[r²SCAN] monoclinic Cu2ZnIn2S5 (space group Cm, no. 8): electron density of states mass = 0.12 m_e, effective density of conduction states at 300 K = 1e+18 per cm³, distance to the next conduction band = 1.66 eV, hole mass = 0.73 m_e, hole density of states mass = 1.9 m_e, effective density of valence states at 300 K = 6.5e+19 per cm³
[r²SCAN] monoclinic Rb4ThMo4O16 (space group C2/c, no. 15): electron density of states mass = 12 m_e, effective density of conduction states at 300 K = 1.1e+21 per cm³, distance to the next conduction band = 0.00 eV, hole mass = 19 m_e, hole density of states mass = 9.0 m_e, effective density of valence states at 300 K = 6.8e+20 per cm³
[r²SCAN+rVV10] tetragonal C12H12Ag2CoN8 (space group P-42_1c, no. 114): electron density of states mass = 20 m_e, effective density of conduction states at 300 K = 2.3e+21 per cm³, distance to the next conduction band of its spin = 0.00 eV, distance to the conduction bottom of the other spin = 1.26 eV, hole mass = 48 m_e, hole density of states mass = 12 m_e
[r²SCAN+rVV10] Na2Pd(OH)6 (space group P-3): electron density of states mass = 4.9 m_e, effective density of conduction states at 300 K = 2.8e+20 per cm³, distance to the next conduction band = 0.02 eV, hole mass = 4.0 m_e, hole density of states mass = 6.7 m_e, effective density of valence states at 300 K = 4.4e+20 per cm³
[r²SCAN] InNbO3 (space group R-3): electron density of states mass = 6.2 m_e, effective density of conduction states at 300 K = 3.9e+20 per cm³, distance to the next conduction band = 0.08 eV, hole mass = 0.58 m_e, hole density of states mass = 0.58 m_e, effective density of valence states at 300 K = 1.1e+19 per cm³
[r²SCAN] monoclinic CeTeO5 (space group C2/c, no. 15): electron density of states mass = 18 m_e, effective density of conduction states at 300 K = 1.9e+21 per cm³, distance to the next conduction band = 0.00 eV, hole mass = 2.1 m_e, hole density of states mass = 2.2 m_e, effective density of valence states at 300 K = 8.3e+19 per cm³
[r²SCAN+rVV10] C34H28N6O2 (space group P-1): electron density of states mass = 5.5 m_e, effective density of conduction states at 300 K = 3.2e+20 per cm³, distance to the next conduction band = 0.04 eV, hole mass = 4.0 m_e, hole density of states mass = 5.5 m_e, effective density of valence states at 300 K = 3.2e+20 per cm³
[r²SCAN+U] monoclinic Mo(S2O5)(SO4) (space group Cc, no. 9): electron density of states mass = 5.2 m_e, effective density of conduction states at 300 K = 3e+20 per cm³, distance to the next conduction band of its spin = 1.21 eV, hole mass = 11 m_e, hole density of states mass = 8.4 m_e, effective density of valence states at 300 K = 6.2e+20 per cm³
[r²SCAN] rhombohedral Fr3YbF6 (space group R-3m, no. 166): electron density of states mass = 21 m_e, effective density of conduction states at 300 K = 2.5e+21 per cm³, distance to the next conduction band of its spin = 2.86 eV, distance to the conduction bottom of the other spin = 2.88 eV, hole density of states mass = 34 m_e, effective density of valence states at 300 K = 4.9e+21 per cm³
[r²SCAN+rVV10] rhombohedral CoSc7Br12 (space group R-3, no. 148): electron density of states mass = 11 m_e, effective density of conduction states at 300 K = 9.2e+20 per cm³, distance to the next conduction band = 0.06 eV, hole mass = 4.3 m_e, hole density of states mass = 10 m_e, effective density of valence states at 300 K = 8e+20 per cm³
[r²SCAN+rVV10] triclinic C22H30Cl4N8Pd (space group P-1, no. 2): electron density of states mass = 17 m_e, effective density of conduction states at 300 K = 1.8e+21 per cm³, distance to the next conduction band = 1.36 eV, hole density of states mass = 16 m_e, effective density of valence states at 300 K = 1.7e+21 per cm³, distance to the next valence band = 0.04 eV
[r²SCAN+U+rVV10] trigonal CsMn2GeCl8 (space group P-3, no. 147): electron density of states mass = 0.50 m_e, effective density of conduction states at 300 K = 8.9e+18 per cm³, distance to the next conduction band of its spin = 3.77 eV, distance to the conduction bottom of the other spin = 3.02 eV, hole mass = 13 m_e, hole density of states mass = 11 m_e
[r²SCAN+rVV10] ThNI (space group P4/nmm): electron density of states mass = 1.1 m_e, effective density of conduction states at 300 K = 2.7e+19 per cm³, distance to the next conduction band = 0.55 eV, hole mass = 1.2 m_e, hole density of states mass = 5.0 m_e, effective density of valence states at 300 K = 2.8e+20 per cm³
[r²SCAN+U] triclinic V2OF5 (space group P1, no. 1): electron density of states mass = 12 m_e, effective density of conduction states at 300 K = 1e+21 per cm³, distance to the next conduction band of its spin = 0.02 eV, distance to the conduction bottom of the other spin = 1.06 eV, hole mass = 8.6 m_e, hole density of states mass = 6.1 m_e
[r²SCAN] double perovskite barium calcium tungstate (space group Fm-3m, no. 225): electron density of states mass = 2.2 m_e, effective density of conduction states at 300 K = 8.5e+19 per cm³, distance to the next conduction band = 0.89 eV, hole mass = 2.5 m_e, hole density of states mass = 8.0 m_e, effective density of valence states at 300 K = 5.7e+20 per cm³
[r²SCAN] trigonal KTaTeO6 (space group P-31c, no. 163): electron density of states mass = 2.3 m_e, effective density of conduction states at 300 K = 8.8e+19 per cm³, distance to the next conduction band = 0.00 eV, hole mass = 8.2 m_e, hole density of states mass = 11 m_e, effective density of valence states at 300 K = 9.6e+20 per cm³